At the HSE06 level, monoclinic BaSnSrTe3 (C2, monoclinic) shows a crystal density of 5.214 g/cm³, a mean nearest-neighbor separation of 3.200 angstrom, a lattice parameter a of 15.06 angstrom, a lattice parameter b of 6.805 angstrom, a c of 9.516 angstrom and a ∠(a, c) of the conventional cell of 108.4 deg.
According to PET-OMat-S (machine-learned potential), trigonal PdPt2Se6 (P-31m, trigonal) (remark: doubtful: it includes the strain energy of another functional's geometry) has an E_f of -0.36 eV/atom.
According to PBEsol, the I_Se defect in monoclinic Cd2Hg2S3Se (Pm, monoclinic) (1/4 substitution) has a calculated highest occupied to lowest unoccupied eigenvalue gap of 0.000 eV.
At the PBEsol level, rhombohedral AlAu2Ca (11-20) (R-3m, rhombohedral) (d_slab = 6.7 Å) (remark: doubtful) shows an electronic density of states near the Fermi level (within about 0.2 eV) of 0.427 states/eV per atom.
At the r²SCAN+rVV10 level, the neutral V_As defect (site 5 of 7) in monoclinic Al4As7In3 (Cm, monoclinic) (42-atom simulation cell, with respect to the elemental phases) (remark: doubtful) shows a ΔE_f of 2.79 eV.
According to HSE06, Mg substituting for In in CuIn2Bi2 (C2/c) (1 in 12) has an electronic density of states near the Fermi level (within about 0.4 eV) of 0.334 states/eV per atom.
According to r2SCAN, the Ge_Ga defect (site 4 of 4) in monoclinic Al2AsGa2Sb3 (Pm, monoclinic) (1/8 substitution) has a lattice parameter a of 8.681 angstrom, a lattice parameter b of 4.264 angstrom, a c of 11.97 angstrom, a doped-site bond distance d_avg, averaged over the 4 nearest neighbours of 2.656 angstrom and a relative variation of the volume per atom of 0.574 %.
At the r2SCAN level, trigonal Sn2Ta (P3112, trigonal) shows a lattice parameter a of 5.369 angstrom and a c of 7.409 angstrom.